Simulation summary

Q: What does DFT (r2SCAN) give for rhombohedral Mg3ZnO4 (R-3m, #166)?
A: The average vibrational frequency of the magnesium atoms is 347 cm⁻¹, the average vibrational frequency of the zinc atoms is 179 cm⁻¹ and the average vibrational frequency of the oxygen atoms is 431 cm⁻¹.

Task: estimate the DFT (r2SCAN) result for Sc6NiTe2 (P-62m).
Answer: average vibrational frequency of the scandium atoms 174 cm⁻¹, average vibrational frequency of the nickel atoms 111 cm⁻¹ and average vibrational frequency of the tellurium atoms 114 cm⁻¹

Task: estimate the DFT (r2SCAN) result for berlinite (AlPO4) (P3121, #152).
Answer: average vibrational frequency of the aluminum atoms 485 cm⁻¹, average vibrational frequency of the phosphorus atoms 666 cm⁻¹ and average vibrational frequency of the oxygen atoms 539 cm⁻¹

Task: estimate the DFT (r2SCAN) result for cementite-type Co3C.
Answer: average vibrational frequency of the cobalt atoms 214 cm⁻¹ and average vibrational frequency of the carbon atoms 461 cm⁻¹

Task: estimate the r²SCAN+U result for monoclinic LiVP2O7 (P21, #4).
Answer: average vibrational frequency of the lithium atoms 362 cm⁻¹, average vibrational frequency of the vanadium atoms 301 cm⁻¹, average vibrational frequency of the phosphorus atoms 645 cm⁻¹ and average vibrational frequency of the oxygen atoms 529 cm⁻¹

Task: estimate the DFT (r2SCAN) result for orthorhombic Al5As3Se3 (Pmm2, #25).
Answer: average vibrational frequency of the aluminum atoms 306 cm⁻¹, average vibrational frequency of the arsenic atoms 178 cm⁻¹ and average vibrational frequency of the selenium atoms 141 cm⁻¹

Task: estimate the DFT (r2SCAN) result for α-RbN3.
Answer: average vibrational frequency of the rubidium atoms 76 cm⁻¹ and average vibrational frequency of the nitrogen atoms 607 cm⁻¹

Task: estimate the r²SCAN+rVV10 result for PS2F (Pnna).
Answer: average vibrational frequency of the phosphorus atoms 420 cm⁻¹, average vibrational frequency of the sulfur atoms 268 cm⁻¹ and average vibrational frequency of the fluorine atoms 331 cm⁻¹

Q: What does DFT (r2SCAN) give for cubic Ca4MgAu (F-43m, #216)?
A: The average vibrational frequency of the calcium atoms is 131 cm⁻¹, the average vibrational frequency of the magnesium atoms is 151 cm⁻¹ and the average vibrational frequency of the gold atoms is 55 cm⁻¹.

Q: What does r²SCAN+rVV10 give for tetragonal Ag2CdI4 (I-42m, #121)?
A: The average vibrational frequency of the silver atoms is 69 cm⁻¹, the average vibrational frequency of the cadmium atoms is 94 cm⁻¹ and the average vibrational frequency of the iodine atoms is 82 cm⁻¹.

Task: estimate the DFT (r2SCAN) result for HoAuSn (F-43m).
Answer: average vibrational frequency of the holmium atoms 112 cm⁻¹, average vibrational frequency of the gold atoms 94 cm⁻¹ and average vibrational frequency of the tin atoms 126 cm⁻¹

Task: estimate the r²SCAN+U result for orthorhombic Mg3VO4 (Cmmm, #65).
Answer: average vibrational frequency of the magnesium atoms 343 cm⁻¹, average vibrational frequency of the vanadium atoms 281 cm⁻¹ and average vibrational frequency of the oxygen atoms 445 cm⁻¹

Q: What does DFT (r2SCAN) give for hexagonal Ba3MgPt2O9 (P63/mmc, #194)?
A: The average phonon frequency is 296 cm⁻¹, the Θ_D from the first moment of the phonon DOS is 568 K, the largest phonon DOS gap is 65 cm⁻¹, the zero-point energy is 55.1 meV atom⁻¹ and the c_V(298 K) is 0.315 kJ/(kg K).

Q: What does DFT (r2SCAN) give for monoclinic CoAl2Si2 (C2/m, #12)?
A: The average vibrational frequency of the cobalt atoms is 232 cm⁻¹, the average vibrational frequency of the aluminum atoms is 256 cm⁻¹ and the average vibrational frequency of the silicon atoms is 293 cm⁻¹.

Q: What does DFT (r2SCAN) give for orthorhombic CaCd2 (Imma, #74)?
A: The average vibrational frequency of the calcium atoms is 132 cm⁻¹ and the average vibrational frequency of the cadmium atoms is 87 cm⁻¹.

Task: estimate the DFT (r2SCAN) result for orthorhombic ErAsTe (Pnma, #62).
Answer: average vibrational frequency of the erbium atoms 101 cm⁻¹, average vibrational frequency of the arsenic atoms 151 cm⁻¹ and average vibrational frequency of the tellurium atoms 114 cm⁻¹

Q: What does r²SCAN+rVV10 give for rhombohedral MgGa2Se4 (R-3m, #166)?
A: The average vibrational frequency of the magnesium atoms is 243 cm⁻¹, the average vibrational frequency of the gallium atoms is 173 cm⁻¹ and the average vibrational frequency of the selenium atoms is 147 cm⁻¹.

Q: What does r²SCAN+rVV10 give for monoclinic Sb2F7 (P21/m, #11)?
A: The average vibrational frequency of the antimony atoms is 173 cm⁻¹ and the average vibrational frequency of the fluorine atoms is 290 cm⁻¹.

Task: estimate the DFT (r2SCAN) result for rhombohedral KAl(CO3)2 (R-3, #148).
Answer: average vibrational frequency of the potassium atoms 138 cm⁻¹, average vibrational frequency of the aluminum atoms 404 cm⁻¹, average vibrational frequency of the carbon atoms 1034 cm⁻¹ and average vibrational frequency of the oxygen atoms 550 cm⁻¹

Task: estimate the r²SCAN+U result for rhombohedral KNiP3O9 (R3, #146).
Answer: average vibrational frequency of the potassium atoms 118 cm⁻¹, average vibrational frequency of the nickel atoms 222 cm⁻¹, average vibrational frequency of the phosphorus atoms 639 cm⁻¹ and average vibrational frequency of the oxygen atoms 534 cm⁻¹

Q: What does r²SCAN+U give for Ca2AlCrO5 (Ima2)?
A: The average vibrational frequency of the calcium atoms is 221 cm⁻¹, the average vibrational frequency of the aluminum atoms is 481 cm⁻¹, the average vibrational frequency of the chromium atoms is 325 cm⁻¹ and the average vibrational frequency of the oxygen atoms is 440 cm⁻¹.

Q: What does r²SCAN+rVV10 give for trigonal Cs3Ca2MgCl9 (P-3m1, #164)?
A: The average vibrational frequency of the cesium atoms is 52 cm⁻¹, the average vibrational frequency of the calcium atoms is 202 cm⁻¹, the average vibrational frequency of the magnesium atoms is 236 cm⁻¹ and the average vibrational frequency of the chlorine atoms is 140 cm⁻¹.

Task: estimate the DFT (r2SCAN) result for olivine-type Tm2ZnS4.
Answer: average vibrational frequency of the thulium atoms 102 cm⁻¹, average vibrational frequency of the zinc atoms 147 cm⁻¹ and average vibrational frequency of the sulfur atoms 244 cm⁻¹

Task: estimate the r²SCAN+rVV10 result for orthorhombic Ba2OS (Pmn21, #31).
Answer: average vibrational frequency of the barium atoms 93 cm⁻¹, average vibrational frequency of the oxygen atoms 235 cm⁻¹ and average vibrational frequency of the sulfur atoms 190 cm⁻¹

Q: What does DFT (r2SCAN) give for monoclinic InAl2N3 (Cc, #9)?
A: The average vibrational frequency of the indium atoms is 169 cm⁻¹, the average vibrational frequency of the aluminum atoms is 424 cm⁻¹ and the average vibrational frequency of the nitrogen atoms is 585 cm⁻¹.

Task: estimate the DFT (r2SCAN) result for cubic Lu2Ru2O7 (Fd-3m, #227).
Answer: average vibrational frequency of the lutetium atoms 114 cm⁻¹, average vibrational frequency of the ruthenium atoms 250 cm⁻¹ and average vibrational frequency of the oxygen atoms 445 cm⁻¹

Task: estimate the DFT (r2SCAN) result for cubic MnGa4 (Im-3m, #229).
Answer: average vibrational frequency of the manganese atoms 276 cm⁻¹ and average vibrational frequency of the gallium atoms 146 cm⁻¹

Task: estimate the r²SCAN+U result for rhombohedral NiHfF6 (R-3, #148).
Answer: average vibrational frequency of the nickel atoms 239 cm⁻¹, average vibrational frequency of the hafnium atoms 165 cm⁻¹ and average vibrational frequency of the fluorine atoms 301 cm⁻¹

Q: What does r²SCAN+U give for Sr2MnSn2O8 (C2/m)?
A: The average vibrational frequency of the strontium atoms is 144 cm⁻¹, the average vibrational frequency of the manganese atoms is 343 cm⁻¹, the average vibrational frequency of the tin atoms is 205 cm⁻¹ and the average vibrational frequency of the oxygen atoms is 438 cm⁻¹.

Task: estimate the DFT (r2SCAN) result for cubic Ni7Pt (Fm-3m, #225).
Answer: average vibrational frequency of the nickel atoms 201 cm⁻¹ and average vibrational frequency of the platinum atoms 142 cm⁻¹

Task: estimate the r²SCAN+rVV10 result for orthorhombic TcBr3 (Pmmn, #59).
Answer: average vibrational frequency of the technetium atoms 191 cm⁻¹ and average vibrational frequency of the bromine atoms 127 cm⁻¹

Task: estimate the r²SCAN+U result for monoclinic NiScF5 (C2/c, #15).
Answer: average vibrational frequency of the nickel atoms 244 cm⁻¹, average vibrational frequency of the scandium atoms 295 cm⁻¹ and average vibrational frequency of the fluorine atoms 294 cm⁻¹